Task: estimate the r²SCAN result for a (100) slab of Ti₄MoN₄ (I4/m) (thickness t = 13.2 Å).
Answer: D(E) averaged from about 0.2 eV below to about 0.2 eV above EF 0.439 states/eV per atom

Q: What does HSE06 give for a (100) slab of TiPt₄ (Imma) (thickness t = 7.9 Å)?
A: The D(E) averaged from about 0.2 eV below to about 0.2 eV above EF is 0.494 states/eV per atom.